Crystal & Space group & System & Method & Remark & Result \\
\hline
Si dangling bond back-bonded to two Si and one O near the Al₂O₃/Si(001) interface & - & 0.6 Å into the Si from interface 1, the upper (001) face of Si against Al2O3, total charge 0, reaction: Si• + H2O → Si-OH + H & r²SCAN & one path at one site in one model; the released atom ends up bonded, not free; an end point may not be fully relaxed; not checked against measurements & energy of the final state relative to the neutral dangling bond alone and H2O in the gas -0.69 eV \\
alpha-aluminum oxide & R3̄c, no. 167 & P at the Al position, charge -1, spin 1/2, about C3 symmetry, nucleus: O with 3 Al at 1.84 to 1.94 Å and 1 P at 1.88 Å, 1.88 Å from the atom with the most spin, mean of 3 alike & HSE & - & isotropic ¹⁷O hyperfine coupling a 3.21 MHz; axial ¹⁷O hyperfine coupling b (A∥ = a + 2b) -6.72 MHz; quadrupole coupling eQVzz/h of ¹⁷O 1.94 MHz; field-gradient asymmetry η 0.33; net spin on the atom (in its Voronoi cell) 0.039 electrons; net p spin on the atom (in its PAW sphere) 0.021 electrons \\
SiH₂I₂ on a fluorinated β-Ga₂O₃(010) slab with 2.9 terminal and 8.7 bridging F per square nanometre & - & coverage 0.73 per nm², reacted: split into SiH2FI (with F from the surface, on Ga) and I (on Ga), 1 I-Si bond opened & r2SCAN+rVV10 & not checked against measurements; the surface is metastable, as it has a lower form; other products may be lower & reactive adsorption energy from the gas (negative if exothermic) -1.98 eV \\
aqueous-phase Si–O bond scission in the SiO₂ cluster model Si(OSiH₃)F₂-OSiH₃ by HF in the presence of acetic acid & - & 3 additional explicit water molecules, 1 M preassociated etchant, associative pathway & PBE0-D3(BJ)/SMD//B3LYP-D4 & this method missed its lab check & Gibbs energy of the reactant complex relative to the separated reactants (25 °C) 28.4 kJ/mol; Gibbs energy of the first transition state relative to the separated reactants (Si-F forms, 25 °C) 43.7 kJ/mol; Gibbs energy of the intermediate relative to the separated reactants (adduct, 25 °C) 17.4 kJ/mol; Gibbs energy of the product complex relative to the separated reactants (25 °C) 40.7 kJ/mol \\
adsorbed CHCHC on Ru(101̄5) & - & - & r2SCAN+rVV10//rev-vdW-DF2 & the same calculation in rev-vdW-DF2 missed its lab check & formation energy (against CH4(g) and H2(g)) 2.31 eV \\
gaseous CoFCl2⁺ & - & quartet, rearranged, cation of: dichlorofluorocobalt & ωB97X-D3(BJ) & - & zero-point energy 0.108 eV \\
low-density non-crystalline InGaZnO₄ (mass density 5.24 g/cm³) & - & In atom (with a share of the trapped electrons; neighbours O at 2.12, 2.14, 2.39 and 2.43 Å; nearest metal Ga at 2.64 Å; 1.92 Å from the defect) at an O vacancy (charge 0; the missing O was bonded to 1 In, 1 Ga and 2 Zn; nearest metals Ga at 1.5 Å, In at 1.9 Å, Zn at 2.4 Å, Zn at 2.5 Å and Zn at 3.6 Å) & r²SCAN & such values missed their lab check, which had only other elements; a learned potential made the glass & quadrupole coupling C_Q of ¹¹⁵In -364 MHz; field-gradient asymmetry η 0.55 \\
Si(100)-(2×1), with one H on each dimer atom & - & band of the symmetric C-H stretch of CH3 bonded to O (2 modes per cell) at the reacting site after the step Si-H* + Si(nPr)(OMe)3 → Si-Si(nPr)(OMe)2* + MeOH, 1.2 nm² cell & rev-vdW-DF2 & the product may have lower forms & mean length of the stretching bonds 1.106 Å \\
net ALD reaction TaF₅(g) + 13/4 SiH₃N(CH₃)₂(g) → TaSi₂(s) + 13/2 H₂(g) + 13/4 CH₃NCH₂(g) + 5/4 SiF₄(g) & - & - & ωB97M-V with measured sublimation enthalpies and rev-vdW-DF2's formation energy of the solid & this method missed its lab check & reaction enthalpy at 298 K 1.18 eV \\
β-Si₃N₄(0001) with 6.0 NH₂/nm² and 6.0 NH/nm² & - & band of the symmetric C-H stretch of CH2 bonded to C and Si (one mode per cell) at the reacting site after the step N-H* + Si(nPr)Cl3 → N-Si(nPr)Cl2* + HCl, supercell cross-section 1.5 nm² & rev-vdW-DF2 & not checked against measurements; the product may have lower forms & infrared intensity (per cell, field normal to the surface) 0.6 km/mol \\
Pca2_1 HfO₂ (001) slab in vacuum (6 cation layers) & - & P ∥ c, 1×2 supercell of area 52 Å², 2 OH⁻/H⁺ adsorbate pairs on the +/− polar faces, 2 Sm on Hf sites plus 1 V_O, dopants in the first cation layer at the + face & r2SCAN+rVV10 & not checked against measurements; includes a lasting rearrangement of the host; sensitive to the arrangement of H & change on doping in the vacuum-level step (polarization's positive face minus polarization's negative face) -0.31 eV \\
SiClF₃ adsorbed on the Ni/Si-terminated NiSi(111) surface & - & - & rev-vdW-DF2 & this method missed its lab check on binding energies & harmonic free energy of adsorption at 10 Pa (200 °C) 0.88 eV; harmonic free energy of adsorption at 10 Pa (300 °C) 1.10 eV; harmonic free energy of adsorption at 10 Pa (400 °C) 1.33 eV \\